First-principles data

tetragonal Al2SbAs in P-4m2, no. 115, B-for-Sb substitution, atomically ordered alloy; DD-RSH-CAM; minimum B–Al interatomic distance in charge state 0 2.14 Å; displacement of B from the lattice site in charge state 0 0.14 Å; minimum B–Al interatomic distance in charge state -1 2.13 Å; displacement of B from the lattice site in charge state -1 0.09 Å; minimum B–Al interatomic distance in charge state -2 2.09 Å; displacement of B from the lattice site in charge state -2 0.01 Å